DFT results

When a neutral missing Mg atom (v_Mg) in MgS₂Se₂Zn₃ (space group P3m1) (32-atom cell) is calculated with GGA-PBE, the average outward breathing displacement of the defect's nearest neighbours is -0.170 angstrom and the displacement d_max of the most displaced host atom is 0.179 angstrom. We ran GGA-PBE on a neutral missing Zn atom (v_Zn) (site 1 of 4) in SeTe₃Zn₄ (space group R3m) (32-atom cell) and found that its average outward breathing displacement of the defect's nearest neighbours is -0.168 angstrom and its displacement d_max of the most displaced host atom is 0.243 angstrom. When a neutral missing Pt atom (v_Pt) in platinum palladium selenide (PtPdSe₄) (space group P2/m) (24-atom cell) is calculated with rVV10 (remark: doubtful: the cell, or its vacuum, may be too small for this result), the average outward breathing displacement of the defect's nearest neighbours is 0.087 angstrom and the displacement d_max of the most displaced host atom is 0.390 angstrom. When a neutral missing N atom (v_N) (site 2 of 6) in indium gallium aluminum nitride (InGa₂Al₃N₆) (space group Cm) (36-atom cell) is calculated with GGA-PBEsol, the average outward breathing displacement of the defect's nearest neighbours is -0.020 angstrom and the displacement d_max of the most displaced host atom is 0.160 angstrom. When a neutral missing Mo atom (v_Mo) in molybdenum nitride (MoN) (space group P3m1) (36-atom cell) is calculated with GGA-PBEsol, the average outward breathing displacement of the defect's nearest neighbours is 0.056 angstrom and the displacement d_max of the most displaced host atom is 0.108 angstrom. We ran GGA-PBEsol on a neutral missing O atom (v_O) in magnesium chromium oxide (MgCr₂O₄) (space group I4₁/amd) (28-atom cell) and found that its average outward breathing displacement of the defect's nearest neighbours is -0.070 angstrom and its displacement d_max of the most displaced host atom is 0.132 angstrom. When a neutral missing Bi atom (v_Bi) in BiSbTe₃ (space group C2/m) (30-atom cell) is calculated with PBE+D3(BJ), the average outward breathing displacement of the defect's nearest neighbours is -0.011 angstrom and the displacement d_max of the most displaced host atom is 0.452 angstrom. We ran GGA-PBE on a neutral Mg vacancy in rutile MgF2 (space group P42/mnm) (under -1.6% of biaxial strain in the (001) plane, 24-atom cell) and found that its average outward breathing displacement of the defect's nearest neighbours is 0.154 angstrom and its displacement d_max of the most displaced host atom is 0.192 angstrom. When a neutral W vacancy (site 4 of 4) in W4Se7Te (space group Cm) (24-atom cell) is calculated with PBE+D3(BJ), the average outward breathing displacement of the defect's nearest neighbours is -0.065 angstrom and the displacement d_max of the most displaced host atom is 0.397 angstrom. We ran r²SCAN on a neutral Si-on-Sn antisite in Sn2GeSi5 (space group Cmm2) (32-atom cell) and found that its average outward breathing displacement of the defect's nearest neighbours is -0.174 angstrom and its displacement d_max of the most displaced host atom is 0.176 angstrom. When a neutral missing Cu atom (v_Cu) (site 3 of 4) in silver copper oxide (AgCu₇O₄) (space group P2/m) (24-atom cell) is calculated with GGA-PBEsol, the average outward breathing displacement of the defect's nearest neighbours is -0.088 angstrom and the displacement d_max of the most displaced host atom is 0.108 angstrom. We ran PBE+D3(BJ) on neutral W on the Mo site (W_Mo) (next to 3 S and 3 Se) in Mo₂S₃Se₅W₂ (space group P3m1) (36-atom cell) and found that its average outward breathing displacement of the defect's nearest neighbours is 0.001 angstrom and its displacement d_max of the most displaced host atom is 0.006 angstrom. We ran GGA-PBEsol on a neutral missing Sn atom (v_Sn) in intermetallic Ti₂ZnSn (space group Pmmm) (32-atom cell) and found that its average outward breathing displacement of the defect's nearest neighbours is -0.045 angstrom and its displacement d_max of the most displaced host atom is 0.150 angstrom. When a neutral missing O atom (v_O) in barium lanthanum tantalum oxide (Ba₂LaTaO₆) (space group R3̄) (40-atom cell) is calculated with GGA-PBEsol, the average outward breathing displacement of the defect's nearest neighbours is 0.042 angstrom and the displacement d_max of the most displaced host atom is 0.315 angstrom. When a neutral missing Si atom (v_Si) (next to 2 Ge and 2 Si) in GeSi (space group Cm) (36-atom cell) is calculated with GGA-PBEsol, the average outward breathing displacement of the defect's nearest neighbours is -0.238 angstrom and the displacement d_max of the most displaced host atom is 0.436 angstrom. When a neutral missing Se atom (v_Se) (next to 2 Sn and 1 Zr) in zirconium tin selenide (ZrSnSe₄) (space group Imma) (24-atom cell) is calculated with GGA-PBE, the average outward breathing displacement of the defect's nearest neighbours is 0.321 angstrom and the displacement d_max of the most displaced host atom is 0.504 angstrom. When a neutral missing Ti atom (v_Ti) in intermetallic TiCo₂Mn (space group Fm3̄m) (32-atom cell) is calculated with LDA, the average outward breathing displacement of the defect's nearest neighbours is -0.046 angstrom and the displacement d_max of the most displaced host atom is 0.046 angstrom. When a neutral Ge vacancy in TiVGe2Si2 (space group F222) (36-atom cell) is calculated with r²SCAN, the average outward breathing displacement of the defect's nearest neighbours is -0.073 angstrom and the displacement d_max of the most displaced host atom is 0.269 angstrom. When neutral Se on the S site (Se_S) (site 3 of 3) in S₃SeTeZn₅ (space group Cm) (30-atom cell) is calculated with GGA-PBE, the average outward breathing displacement of the defect's nearest neighbours is 0.089 angstrom and the displacement d_max of the most displaced host atom is 0.112 angstrom. We ran rev-vdW-DF2 on a neutral S vacancy (site 4 of 4) in NbW2SnS8 (space group P-6m2) (36-atom cell) (remark: doubtful: the cells may differ in a second way, such as a distortion that only some of them made, so their differences needn't come from the stated change) and found that its average outward breathing displacement of the defect's nearest neighbours is -0.121 angstrom and its displacement d_max of the most displaced host atom is 1.740 angstrom. We ran GGA-PBEsol on a neutral missing O atom (v_O) in HfOS (space group P2₁3) (24-atom cell) and found that its average outward breathing displacement of the defect's nearest neighbours is 0.011 angstrom and its displacement d_max of the most displaced host atom is 0.074 angstrom. When a neutral missing Hf atom (v_Hf) in hafnium tantalum carbide (Hf₂Ta₃C₅) (space group C2/m) (30-atom cell) is calculated with r²SCAN, the average outward breathing displacement of the defect's nearest neighbours is 0.101 angstrom and the displacement d_max of the most displaced host atom is 0.107 angstrom. We ran r2SCAN+rVV10 on a neutral Se vacancy (site 3 of 4) in TaW2MoSe8 (space group Pmm2) (24-atom cell) and found that its average outward breathing displacement of the defect's nearest neighbours is -0.133 angstrom and its displacement d_max of the most displaced host atom is 0.171 angstrom. When a neutral missing F atom (v_F) in BBe₂F₂O₃Rb (space group R32) (36-atom cell) is calculated with r²SCAN, the average outward breathing displacement of the defect's nearest neighbours is 0.051 angstrom and the displacement d_max of the most displaced host atom is 0.051 angstrom.